DFT results

HSE06 on r2SCAN geometries run on amorphous In-Ga-Zn oxide (In:Ga:Zn = 4:2:3), Ga atom (bonded to 4 O; to 5 O without the defect; 2.27 Å from the defect) at an O vacancy (charge +2; the missing O was bonded to 2 In and 2 Ga; nearest metals Ga at 2.3 Å, In at 2.3 Å, Ga at 2.6 Å, In at 2.6 Å and In at 3.4 Å) (remark: such values missed their lab check; a learned potential made the glass; the sign means little, as η is near 1) finished: quadrupole coupling C_Q of ⁷¹Ga = 10.1 MHz
HSE06 on r2SCAN geometries run on amorphous InGaZnO4 quenched at 3 K/ps, In atom (neighbours O at 2.06, 2.09, 2.22, 2.23, 2.26 and 2.26 Å; nearest metal Ga at 3.02 Å; 2.8 Å from the defect) at interstitial H (charge +1; as a hydroxyl; nearest metals Ga at 2.5 Å, Zn at 2.7 Å, Zn at 2.7 Å, In at 2.8 Å and Zn at 2.8 Å) (remark: such values missed their lab check, which had only other elements; a learned potential made the glass) finished: quadrupole coupling C_Q of ¹¹⁵In = -293 MHz, field-gradient asymmetry η = 0.27